| crystal | space group | theory | volume [Å³/atom] |
|---|---|---|---|
| Sr3PbTe4 | P4/mmm, No. 123 | r2SCAN meta-GGA | 37.1 |